* TiTaIn2 (P4/mmm): HSE06 (remark: doubtful: it includes the strain energy of another functional's geometry) ΔEf -0.05 eV atom⁻¹
* monoclinic GaInScN3 (Cc), neutral Sc vacancy, 36-atom cell: PBEsol total spin moment per cell 3 Bohr magnetons, highest spin magnetic moment among all atomic sites 0.554 Bohr magnetons
* BaSbO2Cl (Cmcm), (100) surface, 8.7 Å film: HSE06 ionization potential 6.30 eV
* tetragonal YC2 (I4/mmm), Lu substituting for Y, 1 in 8: PET-OMat-S (machine-learned potential) ΔE_sub 0.12 eV
* monoclinic Nb2Mg2O7(010) surface (C2/m), 8.7 Å film: HSE06 ⟨dNN⟩ 1.871 Å, slab thickness d between the centres of the outermost atoms 7.570 Å, shortest interatomic contact 1.806 Å
* K2NiF4-type dicalcium silicate(001) surface (I4/mmm), 11.6 Å film: HSE06 ⟨dNN⟩ 1.958 Å, slab thickness d between the centres of the outermost atoms 9.413 Å, shortest interatomic contact 1.784 Å
* Zr3NbC4 (Cmmm), Hf substituting for Zr (site 1 of 2), 1 in 12: BEEF-vdW (remark: doubtful: it includes the strain energy of another functional's geometry) ΔE_sub -0.12 eV
* monoclinic Bi2CoTi4 (C2/c), neutral Ti vacancy, 28-atom cell, from the pure elements: HSE06 (remark: doubtful: it includes the strain energy of another functional's geometry) energy of formation 1.93 eV
* Zr3TiO8 (P-43m), N substituting for O (4-fold site), 6.25% N: r²SCAN lattice parameter a 5.090 Å, mean dopant–nearest-neighbour distance 1.880 Å, ΔV/V (per-atom volumes) 0.707 %
* MoAgCl6 (R-3), Nb substituting for Mo, 1 in 4: r²SCAN ΔE_sub -2.84 eV
* monoclinic Ag2Ca3Ba2(110) surface (C2/m), 8.4 Å film: MS0 (remark: doubtful: it includes the strain energy of another functional's geometry) surface energy γ 0.49 J/m²
* Ga6YCa2, (10-10)-cut slab, about 13 Å thick ({11-20} on the underlying hexagonal axes), with Sr for the outermost Ca: HSE12s+SOC work function Φ 3.74 eV
* cubic perovskite NbBaO3: v2-sregTM (remark: doubtful: the k-mesh, or the interpolation on it, may be too coarse) near-Fermi-level density of states (DOS, window half-width ≈ 0.4 eV) 0.296 states/eV per atom
* cubic Fe2HfGe(110) surface (Fm-3m), 12.5 Å film: PBEsol surface energy γ 2.32 J/m²
* monoclinic TaCs2F2Br4(110) surface (C2/m), 18.3 Å film: BEEF-vdW work function Φ 3.65 eV
* hexagonal Ga3Sc10As3 (P-62m): LAK (remark: doubtful: the average over energy may be far from the value at the Fermi level itself, and can even change the other way) near-Fermi-level density of states (DOS, window half-width ≈ 0.4 eV) 0.584 states/eV per atom
* orthorhombic Sn2CeLi (Cmcm): HSE06 near-Fermi-level density of states (DOS, window half-width ≈ 0.2 eV) 0.235 states/eV per atom, spin polarisation near the Fermi level 3.22 %, highest spin magnetic moment among all atomic sites 1.013 Bohr magnetons
* Mg2VI6 (P-31m), sheet, 2 layers: LDA ionization potential 4.89 eV
* Fr4OCl2, (100)-cut slab, about 14 Å thick (on the ordered crystal's own axes), with Rb for the outermost Fr: HISS+SOC ionization potential 3.12 eV
* tetragonal trinickel silicide(100) surface (I4/mmm), 8.7 Å film: PBEsol work function Φ 4.87 eV
* trigonal Ga3AuSc2 (P3m1): LDA (remark: doubtful: it includes the strain energy of another functional's geometry) ΔEf -0.74 eV atom⁻¹
* rhombohedral Nb3N2 (R-3c), neutral N vacancy, 40-atom cell, Nb-rich: PET-OMat-S (machine-learned potential) energy of formation -0.09 eV
* cubic NiCr3 (Pm-3n), Au substituting for Ni, 1 in 8: r²SCAN ΔE_sub 1.13 eV
* Fe2Co (P-3m1): v2-sregTM calculated bandgap 0.00 eV
* tetragonal NiPtCo2 (I4/mmm): PBEsol+DMFT calculated bandgap 0.00 eV
* trigonal Au3Pt2Y3 (P31m), Zr substituting for Y, 1 in 9: PBEsol near-Fermi-level density of states (DOS, window half-width ≈ 0.4 eV) 0.576 states/eV per atom
* RuCo4Si5 (P4/mmm), Ni substituting for Co (next to 5 Co, 1 Ru and 8 Si), 1 in 16: r²SCAN ΔE_sub 0.07 eV
* rhombohedral InCdPS(11-20) surface (R3m), 4.1 Å film: HSE03 calculated bandgap 2.67 eV
* tetragonal Lu2SbPO8 (P-42m): WC (remark: doubtful) hole conductivity effective mass (directional harmonic mean) 3.083 m0
* cubic MoW2Ta (Fm-3m), neutral W vacancy, 32-atom cell, from the pure elements: optB88-vdW (remark: doubtful: it includes the strain energy of another functional's geometry) energy of formation 3.19 eV
* hexagonal SnHgCa (P63mc): LDA (remark: doubtful: it includes the strain energy of another functional's geometry) ΔEf -0.63 eV atom⁻¹
* tetragonal Ir2SrGe2 (I4/mmm), Pt substituting for Ir, 1 in 10: r2SCAN-L near-Fermi-level density of states (DOS, window half-width ≈ 0.4 eV) 0.295 states/eV per atom